First-principles data

bare TiN(100) slab, reaction [C6H6N]* + MoO2Br2 → Br* + [C6H6N]MoO2Br at a full inhibitor layer of aniline (bound by aniline → C6H6N* + ½ H2; 4.5 per nm²), supercell area of 1.78 nm²
functional: r2SCAN+rVV10
remark: not checked against measurements; from a constrained structure, not a true saddle; the top may be a constrained point on the way into the layer
transition-state energy (relative to the separated reactants): 1.52 eV

a-SiO2 slab with 4.1 surface OH per nm², reaction [C5H9O2]* + HfCp(NMe2)3 → NMe2* + [C5H9O2]Hf(C5H5)(NMe2)2 (HfCp(NMe2)3 = (cyclopentadienyl)tris(dimethylamido)hafnium) at a full inhibitor layer of pivalic acid (bound by tBuCOOH + OH* → C5H9O2* + H2O; 2.8 per nm²), less one molecule per cell,, supercell area of 1.45 nm²
functional: HSE06-D3(BJ)//r2SCAN+rVV10
remark: not checked against measurements; from a constrained structure, not a true saddle; one patch of a glass that a learned potential made; the slab has a lower form
transition-state energy (relative to the separated reactants): 0.86 eV
activation barrier (from the adsorbed state): 1.93 eV

TiSi2O6 glass, reaction Ti-O + H2O → Ti-OH + H-O of one molecule with one Ti-O bond, average of 3 typical bonds
functional: rev-vdW-DF2 on r2SCAN+rVV10 geometries
remark: barely checked against measurements; a learned potential made the glass; probably about 0.2 eV too low, to judge by coupled cluster on molecules; the search is unsure in glasses with a metal; at some sites the attacked bond doesn't fully break; at some sites a higher saddle may lie on the way
transition-state energy (relative to the free gas and the empty glass): 0.49 eV

clean W(110), reaction HfCl4 → HfCl3* + Cl* at a full inhibitor layer of butanethiol (bound by BuSH → C4H9* + S* + ½ H2; 2.7 per nm²), supercell area of 1.48 nm²
functional: rev-vdW-DF2//r2SCAN+rVV10
remark: not checked against measurements; the inhibitors move aside, over an unknown barrier; the top may be a constrained point on the way into the layer
transition-state energy (relative to the separated reactants): -0.31 eV
shift of the transition-state energy by the inhibitor (inhibited less uninhibited surface, each at its best site): 2.31 eV

AlN(0001) with three NH2 and one NH3 per four surface Al atoms, reaction N-H* + MoO2Br2 → N-MoOBr2(OH)*, supercell area of 1.00 nm²
functional: rev-vdW-DF2//r2SCAN+rVV10
remark: r2SCAN+rVV10 missed its lab check on barriers; a lower path may exist; a proton moves first, over the path's highest saddle; other bonds change too; the polar slab has an unscreened field
transition-state energy (relative to the separated reactants, after a proton's move): -0.42 eV

amorphous WO3, OH coverage 4.1 nm⁻² (native WOx model), reaction O-H* + MoO2Cl2 → O-MoO2Cl* + HCl at a full inhibitor layer of (dimethylamino)trimethylsilane (bound by SiMe3(NMe2) + H* → SiC3H9* + C2H7N; 2.7 per nm²), less one molecule per cell,, supercell area of 1.46 nm²
functional: rev-vdW-DF2//r2SCAN+rVV10
remark: not checked against measurements; one patch of a glass that a learned potential made
transition-state energy (relative to the separated reactants): 0.79 eV
activation barrier (from the adsorbed state): 1.39 eV
shift of the transition-state energy by the inhibitor (inhibited less uninhibited surface, each at its best site): 0.90 eV
reaction energy (from the separated reactants to the adsorbed products): 0.44 eV
reaction energy (from the separated reactants to the separated products): 0.74 eV

a-Al2O3 slab with 7.2 surface OH per nm², reaction MoCl5 → MoCl4* + Cl* at a full inhibitor layer of benzenethiol (bound by PhSH + OH* → C6H5S* + H2O; 2.7 per nm²), less one molecule per cell,, supercell area of 1.11 nm²
functional: optB88-vdW//r2SCAN+rVV10
remark: not checked against measurements; one patch of a glass that a learned potential made; the slab has a lower form
transition-state energy (relative to the separated reactants): -1.00 eV
activation barrier (from the adsorbed state): 0.84 eV
shift of the transition-state energy by the inhibitor (inhibited less uninhibited surface, each at its best site): 0.58 eV
reaction energy (from the separated reactants to the adsorbed products): -1.31 eV

clean Ru(0001), reaction [C2H3N3]* + Ru(tmm)(CO)3 → [C2H3N3]Ru(tmm)(CO)2* + CO (Ru(tmm)(CO)3 = tricarbonyl(trimethylenemethane)ruthenium) at a full inhibitor layer of 1,2,4-triazole (bound by triazole → C2H3N3*; 3.8 per nm²), less one molecule per cell,, supercell area of 1.57 nm²
functional: optB88-vdW//r2SCAN+rVV10
remark: not checked against measurements; the top may be a constrained point on the way into the layer
transition-state energy (relative to the separated reactants): -0.40 eV

amorphous Si3N4, surface groups: 4.3 NH2/nm² + 4.3 NH/nm², reaction Ru(chd)(CO)3 → RuC9H8O3(NH2)* (in which the surface's Si-N bond parts, with what it took from the surface in brackets; Ru(chd)(CO)3 = tricarbonyl(1,3-cyclohexadiene)ruthenium) at a full inhibitor layer of acetylacetone (enol) (bound by Hacac + NH2* → C5H7O2* + NH3; 3.4 per nm²), supercell area of 1.16 nm²
functional: optB88-vdW//r2SCAN+rVV10
remark: not checked against measurements; from a constrained structure, not a true saddle; its edge-sharing tetrahedra may be unusually reactive; one patch of a glass that a learned potential made; the slab has a lower form
transition-state energy (relative to the separated reactants): 3.72 eV
activation barrier (from the adsorbed state): 4.51 eV
shift of the transition-state energy by the inhibitor (inhibited less uninhibited surface, each at its best site): 2.93 eV

amorphous SiBCN with 8 at.% H (Si28B24N54C8H10 model), reaction Si-C + H2O → Si-OH + H-C of one molecule with one Si-C bond, for one 1.93 Å Si–C bond selected for low transition-state energy, attacked Si coordinated by 3 N and 1 C, leaving C by 2 B and 2 Si, at 95°, 112° and 129° to the breaking bond
functional: r2SCAN+rVV10
remark: barely checked against measurements; the glass is a bond-switching model; other bonds change too; this glass's gap and easiest reactions may be those of defects; probably about 0.2 eV too low, to judge by coupled cluster on molecules; a higher saddle may lie on the way
transition-state energy (relative to the free gas and the empty glass): -0.36 eV
activation barrier (from the molecule's lowest state beside the bond): 0.37 eV

a-HfO2 slab with 6.7 surface OH per nm², reaction O-H* + Hf(MeCp)2Me(OMe) → O-Hf(MeCp)2(OMe)* + CH4 (Hf(MeCp)2Me(OMe) = methoxo(methyl)bis(methylcyclopentadienyl)hafnium) at a full inhibitor layer of aniline (bound by aniline + OH* → C6H6N* + H2O; 4.2 per nm²), less one molecule per cell,, supercell area of 1.19 nm²
functional: r2SCAN+rVV10
remark: not checked against measurements; a surface atom is drawn up, over an unknown barrier; an unconfirmed saddle; one patch of a glass that a learned potential made
transition-state energy (relative to the separated reactants): 1.58 eV
activation barrier (from the adsorbed state): 2.49 eV
shift of the transition-state energy by the inhibitor (inhibited less uninhibited surface, each at its best site): 2.20 eV

organosilicate glass (SiCOH) with CH2 as a quarter of its bridges (modelled as Si32C16O48H32), reaction Si-O + NH3 → Si-NH2 + H-O of one molecule with one Si-O bond, at one 1.62 Å bond picked as typical, with the attacked Si bonded to 4 O, and the leaving O to 2 Si at an angle of 144° to the bond
functional: PBE0-D3(BJ) on r2SCAN+rVV10 geometries
remark: barely checked against measurements; the glass is a bond-switching model; probably about 0.2 eV too low, to judge by coupled cluster on molecules
transition-state energy (relative to the free gas and the empty glass): 1.94 eV
activation barrier (from the molecule's lowest state beside the bond): 2.05 eV

borosilicate glass with four B to 15 Si (modelled as Si30B8O72), reaction Si-O + HF → Si-F + H-O of one molecule with one Si-O bond, at one 1.63 Å bond picked as typical, with the attacked Si bonded to 4 O, and the leaving O to 2 Si at an angle of 124° to the bond
functional: r2SCAN on r2SCAN+rVV10 geometries
remark: barely checked against measurements; the glass is a bond-switching model; probably about 0.2 eV too low, to judge by coupled cluster on molecules; the highest of 2 saddles
transition-state energy (relative to the free gas and the empty glass): 1.05 eV
activation barrier (from the molecule's lowest state beside the bond): 1.38 eV

clean Mo(110), reaction C5H14NSi* + H2O → SiMe3(NMe2) + OH* at a full inhibitor layer of (dimethylamino)trimethylsilane (bound by SiMe3(NMe2) → SiC5H14N* + ½ H2; 2.0 per nm²), supercell area of 1.54 nm²
functional: r2SCAN+rVV10
remark: this method missed its lab check on layers' densities and losses
transition-state energy (relative to the separated reactants): 0.18 eV
reaction energy (from the separated reactants to the adsorbed products): -0.75 eV
reaction energy (from the separated reactants to the separated products): 0.45 eV
reaction energy (from the separated reactants to the separated products, with the surface annealed): -0.12 eV
desorption energy of the gaseous product: 1.20 eV

MgSiO3 glass, reaction Si-O + HF → Si-F + H-O of one molecule with one Si-O bond, for cleavage of one typical Si–O bond of length 1.61 Å, Si center bound to 4 O, departing O bound to 2 Si and 1 Mg, angles at O of 126° and 130° to the bond
functional: r2SCAN+rVV10
remark: barely checked against measurements; a learned potential made the glass; other bonds change too; probably about 0.2 eV too low, to judge by coupled cluster on molecules; the search is unsure in glasses with a metal; the attacked bond doesn't fully break; a higher saddle may lie on the way
transition-state energy (relative to the free gas and the empty glass): 1.22 eV

wurtzite CoO(0001) with 5.7 bridging OH per nm² (a model of cobalt's native oxide), reaction O-H* + HfCl4 → O-HfCl3* + HCl at a full inhibitor layer of acetic acid (bound by AcOH + OH* → C2H3O2* + H2O; 5.7 per nm²), less one molecule per cell,, 1.40 nm² cell
functional: optB88-vdW//r2SCAN+rVV10
remark: not checked against measurements; from a constrained structure, not a true saddle; the products lie above the transition state; this method nearly closes the oxide's gap
transition-state energy (relative to the separated reactants): -1.25 eV
shift of the transition-state energy by the inhibitor (inhibited less uninhibited surface, each at its best site): 1.02 eV

bare C54-phase TiSi2(001), reaction [C5H4N]* + MoO2Cl2 → Cl* + [C5H4N]MoO2Cl* at a full inhibitor layer of pyridine (bound by pyridine → C5H4N* + H*; 3.8 per nm²), supercell area of 1.57 nm²
functional: rev-vdW-DF2//r2SCAN+rVV10
remark: not checked against measurements; from a constrained structure, not a true saddle; the slab has a lower form
transition-state energy (relative to the separated reactants): 0.00 eV

a-Ta2O5 slab with 4.7 surface OH per nm², reaction O-H* + MoO2Cl2 → O-MoO2Cl* + HCl at a full inhibitor layer of (dimethylamino)trimethylsilane (bound by SiMe3(NMe2) + H* → SiC3H9* + C2H7N; 3.9 per nm²), supercell area of 1.27 nm²
functional: ωB97M-V//r2SCAN+rVV10
remark: not checked against measurements; from a constrained structure, not a true saddle; one patch of a glass that a learned potential made; the constraint may raise the top; the slab has a lower form; the true top may be higher
transition-state energy (relative to the separated reactants): 1.95 eV
activation barrier (from the adsorbed state): 2.40 eV
shift of the transition-state energy by the inhibitor (inhibited less uninhibited surface, each at its best site): 3.07 eV